{"compound": "amorphous HfO2 with 6.7 OH per nm²", "system": "reaction O-H* + WCl5 → O-WCl4* + HCl, 1.19 nm² cell, gas at 10 Pa", "method": "transition-state theory on r2SCAN+rVV10", "remark": "this method missed its lab check on sticking probabilities; a higher saddle may lie on the way; includes a rearrangement of the surface; one patch of a glass that a learned potential made; other bonds change too; the saddle may be that of another motion; with estimated vibrations", "Arrhenius E_a of the reaction from the adsorbed state at 250 °C [eV]": 0.94, "log10 of the attempt frequency for reaction from the adsorbed state in s⁻¹ at 250 °C": 11.9, "log10 of the rate constant from the adsorbed state in s⁻¹ at 250 °C": 2.8}
{"compound": "clean Si(001)-2×1", "system": "band of the twist of SiH2 bonded to C and Ge (mixed with the rock of CH3 bonded to Si; one mode per cell) at the reacting site after the step SiH3CH3(g) → SiH2CH3* + H* (at the two atoms of one dimer (bare Si and bare Ge)), 2.4 nm² cell", "method": "rev-vdW-DF2", "remark": "the product may have lower forms", "ω_harm [cm⁻¹]": 581}